triclinic Ga9 In2 N12 Y1 [No. 1], (010)-plane biaxial strain: -1.5% by GGA-PBE → d_max from In to its first coordination shell 2.183 Å, strain along the (010) plane normal 1.143 %
orthorhombic Al4 Ga1 In2 P7 [No. 44] by GGA-PBE → d_max from In to its first coordination shell 2.564 Å
orthorhombic In3 Sn1 [No. 65] by GGA-PBE → d_max from In to its first coordination shell 3.607 Å
Ni7AuIn4 [P2/m], +4.5% shear strain between [100] and [010] by r²SCAN (remark: doubtful) → d_max from In to its first coordination shell 3.344 Å
orthorhombic Al1 Ga1 In2 Sb4 [No. 25] by GGA-PBEsol → d_max from In to its first coordination shell 2.803 Å
orthorhombic Al1 In2 N3 [No. 36], (100)-plane biaxial strain: +2.25% by GGA-PBEsol → d_max from In to its first coordination shell 2.216 Å, strain along the (100) plane normal -1.627 %
monoclinic Al1 Ga1 In2 O6 [No. 8], (001)-plane biaxial strain: -1% by GGA-PBEsol → d_max from In to its first coordination shell 2.339 Å, strain along the (001) plane normal 0.933 %
orthorhombic In2 N3 Sc1 [No. 36] by r²SCAN → d_max from In to its first coordination shell 2.179 Å
monoclinic Al3 As4 In1 [No. 8], uniaxial strain ε = -1% along [001] by GGA-PBEsol → d_max from In to its first coordination shell 2.624 Å, average lateral strain 0.269 %
monoclinic Al3 In1 N4 [No. 8], uniaxial strain ε = +0.75% along [010] by r²SCAN → d_max from In to its first coordination shell 2.124 Å, average lateral strain -0.189 %
monoclinic Al1 In3 N4 [No. 6], uniaxial strain ε = -2% along [100] by r²SCAN → d_max from In to its first coordination shell 2.227 Å, average lateral strain 0.542 %
In7P3Sb4 [Imm2], +0.5% uniaxial strain along [100] by GGA-PBE → d_max from In to its first coordination shell 2.836 Å, average lateral strain -0.146 %
monoclinic Ga1 In5 Sb6 [No. 6], uniaxial strain ε = -1.2% along [010] by GGA-PBEsol → d_max from In to its first coordination shell 2.850 Å, average lateral strain 0.420 %
orthorhombic As2 In4 P1 Sb1 [No. 25] by GGA-PBEsol → d_max from In to its first coordination shell 2.801 Å
monoclinic Ag5 In4 Sn1 [No. 8], (010)-plane biaxial strain: -2% by r²SCAN → d_max from In to its first coordination shell 3.651 Å, strain along the (010) plane normal 3.104 %
InTaO4 [Cmmm], +1% biaxial strain in the (100) plane by GGA-PBE → d_max from In to its first coordination shell 2.309 Å, strain along the (100) plane normal -0.377 %
monoclinic Al5 In1 P6 [No. 8], uniaxial strain ε = -2% along [010] by GGA-PBE → d_max from In to its first coordination shell 2.550 Å
monoclinic Ag6 Au1 In4 Ni1 [No. 8], (010)-plane biaxial strain: -2% by r²SCAN → d_max from In to its first coordination shell 3.237 Å, strain along the (010) plane normal 2.156 %
monoclinic Ga5 In1 S2 Se4 [No. 8], (100)-plane biaxial strain: +3.6% by PBE+D3(BJ) → d_max from In to its first coordination shell 2.639 Å, strain along the (100) plane normal -4.656 %
In4S5Se [C2], +1% uniaxial strain along [100] by LDA → d_max from In to its first coordination shell 2.734 Å, average lateral strain -0.368 %
orthorhombic In1 Y1 Zn1 [No. 74], uniaxial strain ε = +1.5% along [010] by GGA-PBE → d_max from In to its first coordination shell 3.401 Å, average lateral strain -0.336 %
monoclinic Ge1 In2 O7 Si1 [No. 8], (001)-plane biaxial strain: -3% by GGA-PBEsol → d_max from In to its first coordination shell 2.313 Å, strain along the (001) plane normal 3.182 %
In5Te3S2 [I4/mmm], -4.5% uniaxial strain along [100], other dimensions held by GGA-PBEsol (remark: doubtful: the result may have an error that comes from the set-up or the analysis) → d_max from In to its first coordination shell 3.011 Å
thortveitite-type indium germanate, uniaxial strain ε = +1% along [001] by GGA-PBEsol → d_max from In to its first coordination shell 2.215 Å, average lateral strain -0.340 %
monoclinic Cd2 In1 O6 V1 [No. 12], uniaxial strain ε = -2% along [001] by GGA-PBEsol → d_max from In to its first coordination shell 2.219 Å, average lateral strain 0.784 %
orthorhombic Hf2 In1 K1 Se6 [No. 38] by GGA-PBEsol → d_max from In to its first coordination shell 2.836 Å
orthorhombic As1 B1 In1 Sb1 [No. 25], under 1.5 GPa by r²SCAN → d_max from In to its first coordination shell 2.898 Å, volumetric change -2.179 %
monoclinic Al1 In1 N10 Sc8 [No. 10], (001)-plane biaxial strain: +1.5% by LDA → d_max from In to its first coordination shell 2.270 Å, strain along the (001) plane normal -0.737 %
monoclinic As1 In4 P3 [No. 8], (010)-plane biaxial strain: +1% by GGA-PBEsol → d_max from In to its first coordination shell 2.643 Å, strain along the (010) plane normal -0.678 %
monoclinic As1 In2 P1 [No. 6], (001)-plane biaxial strain: +0.5% by GGA-PBEsol → d_max from In to its first coordination shell 2.637 Å, strain along the (001) plane normal -0.288 %
monoclinic Al1 Ga1 In1 P3 [No. 8], uniaxial strain ε = +1% along [010] by GGA-PBEsol → d_max from In to its first coordination shell 2.546 Å, average lateral strain -0.257 %
In2Ga2AlAs5 [Cm], +0.5% uniaxial strain along [001] by r²SCAN → d_max from In to its first coordination shell 2.642 Å, average lateral strain -0.166 %